Relaxed structures from a DFT study of interstitial C at the C core of the Frank partial of vacancy type in SiC (P63mc)

They can include metastable forms and reference structures, such as a clean host or a free molecule. Learned potentials proposed many of the starting structures, and made any amorphous part.

The defect in the dipole's cell (C361Si360, charge -2), relaxed in r2SCAN:
721
Lattice="15.9459 -19.0004 0.0069 16.0182 19.0004 0.1043 0 0 12.3107" pbc="T T T"
Si 15.848 -16.086 0.013
C 15.903 -14.16 0.022
Si 17.693 -13.527 0.039
C 17.714 -11.611 0.045
Si 15.938 -10.961 0.031
C 15.943 -9.069 0.034
Si 15.996 -5.928 0.043
C 10.752 -3.782 0.029
Si 12.574 -3.364 0.049
C 3.532 2.294 0.026
Si 21.257 -10.845 0.068
C 21.256 -8.967 0.062
Si 19.476 -8.41 0.051
Si 24.804 -8.022 0.075
C 19.49 -6.53 0.055
C 24.809 -6.157 0.073
Si 21.246 -5.846 0.064
Si 26.528 -5.245 0.078
C 16.048 -4.061 0.058
C 21.261 -3.989 0.069
Si 17.809 -3.429 0.065
Si 22.999 -3.297 0.074
C 17.874 -1.56 0.077
C 12.686 -1.529 0.1
C 23.152 -1.413 0.079
Si 10.966 -0.904 0.124
Si 16.138 -0.935 0.083
Si 21.352 -0.894 0.077
C 10.843 0.879 0.133
C 16.087 0.929 0.092
C 21.227 0.922 0.08
Si 24.444 1.258 0.093
Si 14.35 1.539 0.105
Si 19.514 1.545 0.084
C 8.913 2.882 0.108
Si 5.307 3.077 0.066
C 14.264 3.4 0.098
C 19.472 3.42 0.087
Si 10.677 3.734 0.104
Si 21.243 3.963 0.085
Si 16.01 4.051 0.091
C 5.331 4.992 0.073
C 10.663 5.601 0.091
Si 7.095 5.789 0.084
C 15.992 5.927 0.087
Si 12.438 6.37 0.09
Si 17.761 6.566 0.085
C 7.12 7.687 0.075
C 12.462 8.252 0.084
Si 10.657 8.691 0.082
Si 15.989 9.078 0.082
C 10.667 10.571 0.075
Si 8.886 0.992 0.247
C 8.05 -3.415 1.416
Si 6.198 0.412 1.373
C 13.228 -14.038 1.547
C 9.727 -11.118 1.535
C 7.949 -8.417 1.51
Si 11.526 -8.182 1.54
C 11.549 -6.308 1.542
C 6.184 -5.691 1.498
Si 8.004 -5.295 1.472
C 2.657 -2.884 1.496
Si 4.496 -2.273 1.482
C 4.428 -0.31 1.509
Si 0.756 0.337 1.534
C 16.756 -16.736 1.555
C 18.596 -14.162 1.583
Si 15.019 -13.483 1.56
Si 20.371 -13.441 1.612
C 15.042 -11.566 1.567
C 20.388 -11.532 1.61
Si 18.597 -10.963 1.589
Si 13.285 -10.833 1.554
C 18.6 -9.072 1.587
C 13.278 -8.945 1.556
C 23.93 -8.731 1.614
Si 16.834 -8.445 1.576
Si 22.125 -8.281 1.603
C 16.857 -6.561 1.581
C 22.127 -6.42 1.603
Si 13.36 -5.853 1.564
Si 18.621 -5.923 1.593
Si 23.876 -5.691 1.611
C 18.658 -4.056 1.602
C 13.426 -4.003 1.583
C 23.851 -3.879 1.614
Si 15.202 -3.423 1.596
Si 20.408 -3.39 1.608
Si 9.86 -3.081 1.566
Si 25.495 -2.945 1.617
C 29.12 -2.931 1.623
C 15.281 -1.557 1.616
C 20.488 -1.538 1.614
Si 24.219 -1.064 1.62
Si 13.554 -0.93 1.627
Si 18.735 -0.928 1.615
C 30.884 -0.3 1.639
C 25.285 0.469 1.631
Si 27.179 0.526 1.633
C 13.499 0.914 1.632
C 18.657 0.931 1.621
Si 11.734 1.473 1.645
Si 22.181 1.48 1.618
Si 16.932 1.561 1.626
C 6.256 2.409 1.59
C 27.364 2.52 1.637
Si 2.621 2.915 1.564
Si 29.172 3.024 1.645
Si 7.987 3.335 1.64
C 11.634 3.298 1.637
C 22.083 3.348 1.624
C 16.872 3.438 1.628
Si 23.871 3.775 1.629
Si 13.375 3.975 1.633
Si 18.628 4.049 1.625
C 8.006 5.243 1.631
C 23.925 5.632 1.629
C 13.349 5.831 1.628
C 18.626 5.929 1.624
Si 25.745 5.982 1.638
Si 9.761 6.104 1.63
Si 15.11 6.531 1.625
Si 20.409 6.491 1.624
C 9.793 7.988 1.623
Si 7.98 8.396 1.616
C 15.117 8.421 1.622
C 20.413 8.381 1.621
Si 23.989 8.694 1.625
Si 13.326 8.944 1.622
Si 18.656 9.074 1.619
C 13.322 10.845 1.617
C 18.65 10.979 1.615
Si 11.515 11.311 1.614
Si 22.209 11.395 1.614
Si 16.868 11.638 1.616
C 11.504 13.224 1.611
C 16.86 13.563 1.613
Si 13.226 14.098 1.614
Si 18.661 14.186 1.609
Si 14.977 16.762 1.618
C 9.96 -1.24 1.699
C 8.746 -0.181 1.951
C 7.345 -0.656 2.394
Si 7.216 -2.545 2.895
Si 8.859 -7.894 3.048
C 8.864 -6.006 3.021
Si 5.336 -4.951 3.037
C 5.373 -2.994 3.016
C 14.031 -16.689 3.081
Si 15.85 -16.088 3.092
C 15.901 -14.161 3.101
Si 17.692 -13.531 3.117
Si 12.372 -13.306 3.084
C 17.712 -11.615 3.123
C 12.384 -11.393 3.089
Si 15.938 -10.962 3.109
Si 21.259 -10.849 3.147
Si 10.634 -10.597 3.076
C 15.944 -9.07 3.111
C 21.259 -8.969 3.14
C 10.611 -8.709 3.074
Si 14.188 -8.376 3.098
Si 19.479 -8.412 3.129
C 14.218 -6.501 3.102
C 19.492 -6.531 3.132
Si 15.998 -5.929 3.119
Si 21.247 -5.846 3.141
Si 10.69 -5.621 3.074
C 16.05 -4.061 3.131
C 21.261 -3.989 3.146
C 10.755 -3.762 3.094
Si 12.583 -3.365 3.122
Si 17.81 -3.429 3.14
C 1.703 -0.309 3.065
Si 3.525 0.336 3.06
C 3.55 2.273 3.1
Si 5.344 2.992 3.118
C 5.35 4.933 3.139
C 19.548 13.512 3.148
Si 17.745 16.763 3.15
Si 24.805 -8.023 3.153
C 24.81 -6.157 3.151
Si 26.529 -5.245 3.156
Si 22.999 -3.296 3.152
C 26.498 -3.323 3.157
Si 28.165 -2.319 3.162
C 17.876 -1.56 3.151
C 12.723 -1.537 3.17
C 23.152 -1.413 3.156
Si 11.021 -0.905 3.192
Si 16.14 -0.935 3.153
Si 21.352 -0.894 3.154
C 28.073 -0.271 3.172
Si 29.948 0.356 3.178
C 11.036 0.89 3.239
C 16.087 0.929 3.16
C 21.225 0.922 3.156
Si 24.442 1.258 3.171
Si 14.35 1.541 3.169
Si 19.512 1.545 3.159
C 8.952 2.846 3.187
C 24.698 3.096 3.168
Si 26.529 3.311 3.175
C 14.263 3.402 3.172
C 19.471 3.419 3.164
Si 10.709 3.734 3.181
Si 21.242 3.963 3.163
Si 16.01 4.051 3.166
C 26.598 5.24 3.178
C 10.671 5.596 3.17
Si 7.099 5.773 3.164
C 21.264 5.835 3.163
C 15.993 5.928 3.164
Si 23.066 6.304 3.166
Si 12.445 6.371 3.167
Si 17.761 6.566 3.162
C 7.121 7.676 3.156
C 23.07 8.183 3.162
C 12.464 8.252 3.162
C 17.764 8.464 3.159
Si 10.658 8.689 3.16
Si 21.32 8.94 3.16
Si 15.99 9.079 3.16
C 10.668 10.57 3.153
C 21.309 10.836 3.155
C 15.98 10.985 3.156
Si 14.181 11.558 3.155
Si 19.549 11.587 3.154
C 14.16 13.499 3.153
Si 15.943 14.195 3.153
C 15.92 16.123 3.153
Si 9.237 0.999 3.342
Si 8.007 -5.268 4.538
C 8.05 -3.382 4.472
Si 6.258 0.343 4.475
C 16.766 -16.738 4.63
C 13.227 -14.038 4.624
Si 15.017 -13.483 4.636
C 15.041 -11.566 4.643
C 9.727 -11.119 4.612
Si 13.284 -10.833 4.631
C 13.278 -8.945 4.632
C 7.948 -8.42 4.585
Si 11.527 -8.181 4.614
C 11.552 -6.305 4.611
Si 13.364 -5.855 4.638
C 6.189 -5.685 4.576
Si 9.867 -3.078 4.626
C 2.654 -2.886 4.581
Si 4.493 -2.293 4.568
C 4.476 -0.327 4.584
Si 0.778 0.335 4.609
C 6.308 2.342 4.648
Si 2.634 2.905 4.637
C 18.6 -14.172 4.655
Si 20.382 -13.471 4.677
C 20.393 -11.551 4.679
Si 18.6 -10.97 4.663
C 18.604 -9.077 4.664
C 23.931 -8.734 4.691
Si 16.836 -8.448 4.653
Si 22.127 -8.28 4.68
C 16.859 -6.563 4.657
C 22.128 -6.42 4.681
Si 18.622 -5.923 4.67
Si 23.876 -5.69 4.688
C 18.659 -4.056 4.678
C 13.434 -4.007 4.656
C 23.85 -3.878 4.691
Si 15.21 -3.425 4.671
Si 20.408 -3.39 4.685
Si 25.495 -2.945 4.695
C 29.122 -2.93 4.7
C 15.3 -1.561 4.692
C 20.489 -1.538 4.691
Si 24.218 -1.063 4.698
Si 13.579 -0.932 4.703
Si 18.736 -0.928 4.69
C 30.896 -0.3 4.714
C 25.284 0.469 4.709
Si 27.178 0.526 4.71
C 13.56 0.913 4.725
C 18.656 0.931 4.697
Si 22.179 1.48 4.695
Si 16.93 1.56 4.701
C 27.363 2.52 4.714
Si 29.171 3.024 4.722
Si 8.017 3.309 4.716
C 11.654 3.307 4.725
C 22.081 3.347 4.702
C 16.869 3.438 4.706
Si 23.87 3.775 4.706
Si 13.389 3.983 4.715
Si 18.627 4.048 4.703
C 8.014 5.219 4.705
C 23.924 5.631 4.707
C 13.355 5.836 4.707
C 18.626 5.928 4.702
Si 25.744 5.981 4.715
Si 9.766 6.097 4.708
Si 15.115 6.534 4.704
Si 20.409 6.491 4.702
C 9.794 7.982 4.7
Si 7.981 8.391 4.692
C 15.119 8.423 4.7
C 20.412 8.381 4.699
Si 23.988 8.692 4.701
Si 13.327 8.944 4.7
Si 18.656 9.074 4.699
C 13.323 10.844 4.695
C 18.65 10.979 4.695
Si 11.515 11.311 4.691
Si 22.212 11.4 4.692
Si 16.868 11.638 4.695
C 11.505 13.224 4.689
C 16.859 13.563 4.693
Si 13.227 14.098 4.692
Si 18.661 14.184 4.689
Si 14.981 16.762 4.696
C 10.047 -1.243 4.753
Si 11.829 1.492 4.754
C 8.844 -0.213 4.929
C 7.517 -0.729 5.264
Si 7.265 -2.505 5.988
C 10.613 -8.713 6.148
Si 8.862 -7.898 6.119
C 8.871 -6.014 6.084
Si 10.696 -5.626 6.144
Si 5.351 -4.934 6.116
C 5.399 -2.965 6.101
C 1.724 -0.306 6.143
C 14.031 -16.688 6.155
Si 15.85 -16.088 6.164
C 15.901 -14.161 6.174
Si 17.69 -13.531 6.187
Si 12.372 -13.307 6.162
C 17.711 -11.615 6.195
C 12.385 -11.394 6.167
Si 15.938 -10.962 6.184
Si 21.261 -10.849 6.214
Si 10.634 -10.599 6.152
C 15.945 -9.07 6.188
C 21.26 -8.97 6.213
Si 14.189 -8.378 6.174
Si 19.479 -8.412 6.205
Si 24.806 -8.023 6.229
C 14.22 -6.504 6.177
C 19.491 -6.531 6.21
C 24.81 -6.157 6.228
Si 16 -5.93 6.195
Si 21.247 -5.845 6.219
Si 26.529 -5.245 6.233
C 16.054 -4.063 6.208
C 21.26 -3.988 6.224
C 10.767 -3.768 6.158
Si 12.594 -3.371 6.194
Si 17.813 -3.43 6.217
Si 22.998 -3.296 6.23
C 26.498 -3.322 6.234
Si 28.165 -2.319 6.239
C 17.885 -1.562 6.229
C 12.752 -1.544 6.244
C 23.151 -1.413 6.234
Si 16.152 -0.937 6.231
Si 21.35 -0.894 6.232
C 28.073 -0.271 6.246
Si 3.567 0.341 6.163
Si 29.948 0.356 6.25
C 16.104 0.927 6.247
C 21.223 0.922 6.235
Si 24.441 1.258 6.249
Si 19.509 1.544 6.238
C 3.565 2.271 6.174
Si 5.367 2.956 6.203
C 24.698 3.096 6.246
C 19.469 3.419 6.242
Si 21.241 3.962 6.241
Si 16.013 4.052 6.248
C 5.357 4.916 6.204
Si 7.103 5.761 6.236
C 21.263 5.834 6.241
C 15.995 5.928 6.244
Si 23.066 6.303 6.244
Si 12.446 6.371 6.246
Si 17.762 6.567 6.241
C 7.122 7.669 6.23
C 23.069 8.181 6.24
C 12.464 8.251 6.24
C 17.764 8.464 6.238
Si 10.658 8.688 6.238
Si 21.32 8.94 6.237
Si 15.991 9.079 6.238
C 10.668 10.569 6.23
C 21.311 10.836 6.231
C 15.98 10.985 6.235
Si 14.181 11.558 6.234
Si 19.553 11.591 6.232
C 14.16 13.499 6.231
C 19.557 13.521 6.227
Si 15.944 14.196 6.232
C 15.92 16.126 6.233
Si 17.746 16.765 6.23
Si 11.058 -0.911 6.261
C 11.06 0.887 6.301
Si 14.375 1.541 6.262
C 8.955 2.834 6.272
Si 26.529 3.311 6.252
C 14.268 3.403 6.256
Si 10.713 3.733 6.266
C 26.598 5.24 6.256
C 10.671 5.594 6.25
Si 9.258 0.989 6.4
C 8.087 -3.451 7.516
Si 8.023 -5.308 7.608
Si 4.495 -2.265 7.65
C 16.76 -16.735 7.699
C 18.596 -14.162 7.723
C 13.229 -14.038 7.701
Si 15.019 -13.483 7.713
Si 20.369 -13.438 7.727
C 15.043 -11.567 7.721
C 20.386 -11.53 7.74
C 9.728 -11.119 7.69
Si 18.596 -10.962 7.735
Si 13.286 -10.835 7.708
C 18.6 -9.071 7.741
C 13.281 -8.947 7.709
C 7.951 -8.422 7.661
Si 16.833 -8.445 7.731
Si 11.53 -8.188 7.688
C 16.856 -6.561 7.737
C 11.557 -6.316 7.682
Si 13.367 -5.86 7.714
Si 18.621 -5.922 7.748
C 6.194 -5.689 7.653
C 13.44 -4.013 7.729
Si 15.214 -3.427 7.747
Si 9.887 -3.099 7.69
C 2.656 -2.879 7.661
C 4.444 -0.303 7.73
Si 0.762 0.338 7.676
Si 2.625 2.915 7.705
C 23.931 -8.731 7.765
Si 22.125 -8.281 7.756
C 22.127 -6.42 7.758
Si 23.875 -5.691 7.765
C 18.657 -4.056 7.758
C 23.85 -3.878 7.768
Si 20.407 -3.39 7.764
Si 25.494 -2.945 7.772
C 29.12 -2.93 7.778
C 15.314 -1.563 7.769
C 20.488 -1.538 7.772
C 10.057 -1.258 7.796
Si 24.218 -1.063 7.775
Si 13.599 -0.936 7.777
Si 18.735 -0.929 7.773
C 30.888 -0.3 7.784
C 25.284 0.469 7.786
Si 27.178 0.526 7.786
C 13.556 0.91 7.808
C 18.658 0.93 7.781
Si 11.819 1.483 7.839
Si 22.179 1.479 7.772
Si 16.932 1.559 7.789
C 6.283 2.415 7.768
C 27.364 2.52 7.791
Si 29.172 3.024 7.798
Si 8.004 3.308 7.808
C 11.647 3.299 7.812
C 22.082 3.347 7.779
C 16.871 3.437 7.787
Si 23.87 3.775 7.784
Si 13.386 3.979 7.798
Si 18.627 4.048 7.782
C 8.015 5.221 7.785
C 23.924 5.631 7.785
C 13.353 5.833 7.787
C 18.626 5.928 7.78
Si 25.744 5.981 7.793
Si 9.764 6.097 7.787
Si 15.113 6.533 7.783
Si 20.409 6.491 7.78
C 9.794 7.983 7.777
Si 7.981 8.395 7.765
C 15.118 8.422 7.778
C 20.413 8.381 7.776
Si 23.989 8.691 7.778
Si 13.326 8.943 7.778
Si 18.657 9.075 7.776
C 13.323 10.844 7.773
C 18.651 10.981 7.772
Si 11.515 11.311 7.769
Si 22.212 11.397 7.769
Si 16.869 11.639 7.772
C 11.504 13.224 7.766
C 16.862 13.565 7.77
Si 13.227 14.098 7.769
Si 18.664 14.19 7.766
Si 14.978 16.762 7.772
C 8.841 -0.213 7.91
C 7.477 -0.793 7.988
Si 6.146 0.482 8.224
Si 7.269 -2.565 8.937
C 14.031 -16.688 9.232
Si 15.85 -16.087 9.242
Si 12.374 -13.307 9.24
C 12.387 -11.395 9.245
Si 10.637 -10.599 9.231
C 10.617 -8.714 9.227
Si 8.864 -7.907 9.198
C 8.876 -6.03 9.163
Si 10.703 -5.649 9.214
Si 5.351 -4.94 9.19
C 10.784 -3.802 9.218
C 5.406 -2.967 9.164
C 1.662 -0.304 9.22
Si 3.459 0.344 9.235
C 3.532 2.3 9.247
C 15.904 -14.16 9.252
Si 17.694 -13.527 9.265
C 17.715 -11.611 9.273
Si 15.939 -10.961 9.262
Si 21.255 -10.845 9.291
C 15.943 -9.069 9.266
C 21.256 -8.967 9.292
Si 14.187 -8.377 9.254
Si 19.476 -8.41 9.283
Si 24.804 -8.022 9.307
C 14.215 -6.501 9.26
C 19.49 -6.53 9.288
C 24.809 -6.157 9.305
Si 15.996 -5.928 9.276
Si 21.246 -5.846 9.296
Si 26.528 -5.245 9.311
C 16.048 -4.061 9.291
C 21.26 -3.989 9.302
Si 12.604 -3.381 9.267
Si 17.81 -3.43 9.298
Si 22.998 -3.297 9.307
C 26.497 -3.323 9.311
Si 28.163 -2.32 9.317
C 12.772 -1.555 9.307
C 17.877 -1.561 9.313
C 23.152 -1.413 9.312
Si 11.087 -0.934 9.297
Si 16.141 -0.937 9.319
Si 21.351 -0.894 9.311
C 28.073 -0.271 9.324
Si 29.946 0.356 9.327
C 16.091 0.927 9.333
C 21.226 0.922 9.313
Si 24.443 1.258 9.327
Si 19.513 1.544 9.318
Si 5.3 3.12 9.254
C 24.699 3.096 9.324
Si 26.53 3.311 9.33
C 14.264 3.4 9.337
C 19.471 3.419 9.32
Si 21.242 3.963 9.319
Si 16.011 4.05 9.327
C 5.324 5.016 9.261
C 26.599 5.24 9.334
C 10.664 5.589 9.329
Si 7.095 5.794 9.304
C 21.264 5.835 9.319
C 15.993 5.927 9.322
Si 23.067 6.304 9.322
Si 12.441 6.367 9.325
Si 17.761 6.566 9.319
C 7.12 7.689 9.301
C 12.462 8.249 9.318
C 23.071 8.183 9.318
C 17.764 8.464 9.315
Si 10.658 8.691 9.314
Si 21.32 8.939 9.314
Si 15.99 9.079 9.316
C 10.667 10.571 9.307
C 21.311 10.834 9.308
C 15.981 10.986 9.312
Si 14.181 11.558 9.311
Si 19.553 11.591 9.309
C 14.16 13.499 9.309
C 19.557 13.521 9.304
Si 15.943 14.196 9.309
C 15.916 16.124 9.311
Si 17.738 16.767 9.308
C 11.023 0.862 9.374
Si 14.355 1.538 9.352
C 8.929 2.807 9.366
Si 10.697 3.721 9.351
Si 9.213 0.924 9.458
C 8.088 -3.434 10.579
Si 6.01 0.756 10.621
C 7.951 -8.421 10.742
C 6.192 -5.691 10.727
Si 8.016 -5.304 10.672
C 2.665 -2.873 10.735
Si 4.508 -2.245 10.72
C 16.755 -16.734 10.784
C 18.596 -14.157 10.81
C 13.23 -14.038 10.78
Si 15.021 -13.483 10.791
Si 20.369 -13.431 10.831
C 15.044 -11.566 10.799
C 20.388 -11.526 10.833
C 9.729 -11.118 10.768
Si 18.596 -10.96 10.818
Si 13.286 -10.834 10.787
C 18.599 -9.07 10.819
C 13.279 -8.945 10.789
C 23.929 -8.729 10.845
Si 16.832 -8.444 10.809
Si 22.123 -8.28 10.835
Si 11.528 -8.183 10.772
C 16.855 -6.56 10.815
C 22.126 -6.42 10.836
C 11.549 -6.308 10.772
Si 13.36 -5.855 10.799
Si 18.62 -5.922 10.826
Si 23.875 -5.691 10.843
C 18.657 -4.056 10.836
C 13.426 -4.005 10.821
C 23.85 -3.879 10.846
Si 15.203 -3.423 10.832
Si 20.407 -3.39 10.842
Si 9.917 -3.171 10.754
Si 25.495 -2.945 10.85
C 20.488 -1.538 10.849
C 10.137 -1.362 10.814
C 4.371 -0.276 10.772
Si 0.745 0.339 10.766
C 6.169 2.638 10.804
Si 2.619 2.923 10.793
Si 7.98 8.399 10.845
C 13.322 10.844 10.85
C 18.651 10.981 10.849
Si 11.514 11.311 10.846
Si 22.212 11.394 10.846
Si 16.869 11.64 10.85
C 11.503 13.224 10.843
C 16.863 13.566 10.847
Si 13.226 14.098 10.847
Si 18.665 14.194 10.842
C 29.118 -2.931 10.856
C 15.284 -1.559 10.859
Si 24.219 -1.064 10.853
Si 13.556 -0.935 10.872
Si 18.735 -0.928 10.851
C 8.929 -0.521 10.879
C 30.878 -0.3 10.869
C 25.286 0.469 10.864
Si 27.179 0.526 10.865
C 13.507 0.91 10.894
C 18.658 0.931 10.858
Si 11.746 1.468 10.932
Si 22.182 1.48 10.851
Si 16.932 1.56 10.866
C 27.365 2.52 10.869
Si 29.173 3.024 10.877
C 11.636 3.293 10.888
C 22.083 3.347 10.857
Si 7.967 3.363 10.874
C 16.872 3.438 10.864
Si 23.871 3.775 10.862
Si 13.376 3.974 10.874
Si 18.628 4.048 10.859
C 8.005 5.259 10.85
C 23.925 5.632 10.862
C 13.349 5.83 10.864
C 18.626 5.928 10.858
Si 25.745 5.982 10.871
Si 9.758 6.109 10.862
Si 15.11 6.531 10.86
Si 20.409 6.491 10.857
C 9.793 7.991 10.853
C 15.116 8.421 10.855
C 20.413 8.38 10.854
Si 23.989 8.691 10.858
Si 13.325 8.943 10.855
Si 18.656 9.075 10.853
Si 14.975 16.762 10.851
C 7.824 -0.877 11.644
Si 7.328 -2.674 12.117
C 7.092 0.334 12.051
C 5.425 -2.961 12.239
C 14.03 -16.688 12.313
Si 12.374 -13.306 12.317
C 12.386 -11.393 12.323
Si 10.635 -10.596 12.309
C 10.612 -8.709 12.307
Si 14.187 -8.376 12.332
Si 8.858 -7.896 12.28
C 14.215 -6.501 12.338
C 8.86 -6.006 12.25
Si 10.69 -5.635 12.314
Si 5.349 -4.945 12.264
C 1.67 -0.303 12.303
Si 3.48 0.346 12.31
C 26.497 -3.323 12.389
Si 28.163 -2.32 12.395
C 28.071 -0.271 12.404
Si 29.943 0.356 12.41
C 24.699 3.096 12.402
Si 26.531 3.311 12.408
C 26.599 5.241 12.411
C 21.265 5.835 12.397
Si 23.067 6.304 12.4
C 23.07 8.183 12.396
C 17.763 8.463 12.392
Si 21.32 8.939 12.392
C 21.31 10.834 12.386
C 15.98 10.985 12.388
Si 14.18 11.558 12.388
Si 19.552 11.589 12.386
C 14.159 13.498 12.386
C 19.557 13.522 12.38
Si 15.942 14.196 12.386
C 15.916 16.124 12.386
Si 17.739 16.768 12.383
